DFT results

formula & symmetry & functional & optical reflectivity R at 450 nm [%] & optical reflectivity R at 550 nm [%] & optical reflectivity R at 633 nm [%] & optical reflectivity R at 650 nm [%] \\
\hline
Sr3Pd2Cu2Ge4 & Immm & r²SCAN & 42 & 52 & 51 & 50 \\
AgAu5Si & P4/mmm, tetragonal & r²SCAN & 56 & 73 & 79 & 79 \\
NiPd4Cu5 & P4/mmm & r²SCAN & 57 & 62 & 65 & 65 \\
Ca6Mg23 & Fm-3m, cubic & r²SCAN & 79 & 80 & 80 & 80 \\
YScGa4 & Immm, orthorhombic & r²SCAN & 48 & 47 & 50 & 51 \\
SrCaNi3 & P3m1, trigonal & r²SCAN+rVV10 & 48 & 48 & 55 & 57 \\
Ni2Ru2Ir5 & P-1, triclinic & r²SCAN & 74 & 75 & 78 & 78 \\
Mo4GaAlC2 & P-6m2, hexagonal & r²SCAN & 41 & 44 & 60 & 62 \\
HfNiIr & Cmcm, orthorhombic & r²SCAN & 51 & 55 & 55 & 55 \\
Pd2PtSb4 & C2/m, monoclinic & r²SCAN & 63 & 63 & 63 & 63 \\
ErNiSn & Pnma, orthorhombic & r²SCAN & 43 & 43 & 49 & 50 \\
Mg12RhZn6 & R-3, rhombohedral & r²SCAN & 78 & 78 & 78 & 78 \\
Sr2BiSb2 & Immm & r²SCAN+rVV10 & 50 & 49 & 48 & 47 \\
LaRh2B2C & I4/mmm, tetragonal & r²SCAN & 50 & 49 & 48 & 48 \\
Hf4SnSi & P4/mcc & r²SCAN & 45 & 46 & 50 & 50 \\
Sc3AuGa5 & P-62m & r²SCAN & 57 & 55 & 57 & 56 \\